Simulation summary

Q: What does HSE06 hybrid DFT give for monoclinic Ag2SiSe3 (C2/c, #15)?
A: The volume is 25.5 Å3/atom.

Q: What does r2SCAN meta-GGA give for wurtzite BeO (P63mc) (+2% uniaxial strain along [1-100], other dimensions held)?
A: The strain energy is 3.837 meV atom⁻¹ and the uniaxial stress σ (positive in tension) is 8.842 GPa.

Q: What does PET-OMAD-S+D3(BJ) (machine-learned potential) give for tetragonal Na2BaSiTe4 (I-42m, #121)?
A: The formation enthalpy is -0.79 eV/atom.

Q: What does DFT (PBEsol) give for rhombohedral Ti2TaMo2 (R-3m, #166)?
A: The incompressibility is 189 GPa.

Q: What does SCAN give for orthorhombic SnSiO4 (Cmmm, #65) (uniaxial strain ∥ [001]: +2%)?
A: The strain energy is 5.040 meV atom⁻¹ and the uniaxial stress σ (positive in tension) is 7.650 GPa.

Task: estimate the r2SCAN meta-GGA result for orthorhombic SrSnSSe (Pmm2, #25).
Answer: volume 28.5 Å3/atom

Q: What does HSE06 hybrid DFT give for cubic Nd3SnN (Pm-3m, #221)?
A: The total magnetic moment per atom is 1.97 μ_B/atom.

Q: What does PET-OMat-S (machine-learned potential) give for cubic YCuPdIn (F-43m, #216) (at the lattice parameters of YPtPdIn)?
A: The lowest Γ-point phonon frequency excluding acoustic modes (imaginary reported as negative) is 54.13 cm⁻¹.

Q: What does HSE06 hybrid DFT give for monoclinic Sc4SnO8 (C2/m, #12)?
A: The theoretical bandgap is 5.18 eV.

Q: What does r2SCAN meta-GGA give for rhombohedral RaPdBr6 (R-3m, #166) (at the lattice parameters of RaPdCl6)?
A: The theoretical bandgap is 0.00 eV.

Q: What does HSE12s give for tetragonal Mn2GaGe (I4mm, #107) (remark: doubtful: it relaxed to a cell whose proportions differ from the given one's by over 8%)?
A: The theoretical bandgap is 0.00 eV.

Q: What does optB88-vdW give for tetragonal ZrNbSb (I4/mmm, #139)?
A: The DOS near EF (about ±0.2 eV) is 0.584 states/eV per atom.